First-principles data

Compound & Symmetry & Functional & Result \\
\hline
Pt$_{3}$Ge & Cmcm & DFT (r2SCAN) & bare intraband plasma frequency ħω_p 3.87 eV; lowest of the three principal unscreened plasma energies 3.40 eV; lowest plasmon energy 22.80 eV; plasmonic figure of merit −ε′/ε″ at 633 nm 0.13; percentage of solar radiation absorbed by an opaque slab 38 %; daylight transmission at 10 nm thickness 22 % \\
Cu$_{4}$RhY & F$\bar{4}$3m & DFT (r2SCAN) & CIELAB lightness L* 82; a* coordinate in CIELAB color space -8; CIE b* 4; metric chroma C*$_{ab}$ 9 \\
BaSrCu2O4 & Amm2 & hybrid DFT (HSE06) & calculated band gap 3.11 eV \\
AlSr$_{3}$O & Pm$\bar{3}$m & r²SCAN+rVV10 & EFG tensor eigenvalue V$_{zz}$ for Sr -8.51 ×10²¹ V/m²; (V$_{xx}$ − V$_{yy}$)/V$_{zz}$ at the Sr site 0.00; magnitude of the Sr quadrupole coupling constant 62.7 MHz; highest zero-field quadrupole resonance frequency of the Sr nuclei 10.5 MHz; EFG tensor eigenvalue V$_{zz}$ for Al 1.17 ×10²¹ V/m²; (V$_{xx}$ − V$_{yy}$)/V$_{zz}$ at the Al site 0.00 \\
Ga$_{2}$Ta$_{5}$As & Fmmm & DFT (r2SCAN) & CIELAB lightness L* 77; a* coordinate in CIELAB color space 0.00; CIE b* 2; metric chroma C*$_{ab}$ 2 \\
IrMnSrAs$_{2}$ & I$\bar{4}$m2 & DFT (r2SCAN) & calculated band gap 0.00 eV \\
AuCu$_{2}$AsS$_{4}$ & I$\bar{4}$2m & DFT (r2SCAN) & heat of formation -0.16 eV atom⁻¹ \\
MgZr3C & Cmcm & DFT (r2SCAN) & elastic stiffness constant C$_{44}$ 75.3 GPa; elastic stiffness constant C$_{55}$ 65.7 GPa; elastic stiffness constant C$_{66}$ 36.1 GPa \\
ZnIr$_{2}$Cr & P4/mmm & DFT (r2SCAN) & elastic stiffness constant C$_{11}$ 428 GPa; elastic stiffness constant C$_{12}$ 90.8 GPa; elastic stiffness constant C$_{13}$ 199 GPa; elastic stiffness constant C$_{33}$ 278 GPa; elastic stiffness constant C$_{44}$ 145 GPa; elastic stiffness constant C$_{66}$ 107 GPa \\
ZnCuPt$_{2}$ & Fm$\bar{3}$m & DFT (r2SCAN) & ħω_p 5.97 eV; root-mean-square Fermi velocity 10.9 ×10⁵ m/s; figure of merit ρ$_{0λ}$ 15.0 ×10⁻¹⁶ Ω m² \\
NdMo6Se8 & R-3 & DFT (r2SCAN) & per-atom electron population of the occupied Nd(5d) states 1.8; per-atom electron population of the occupied Mo(4d) states 5.2; mean energy of the filled molybdenum 4d states measured from the Fermi level -2.45 eV; per-atom electron population of the occupied Se(4p) states 4.4; mean energy of the filled selenium 4p states measured from the Fermi level -3.54 eV \\
NaPu(CO3)2 & Pmc21 & r²SCAN+U & energy above the convex hull 0.0 meV/atom; ρ 5.54 g/cm³ \\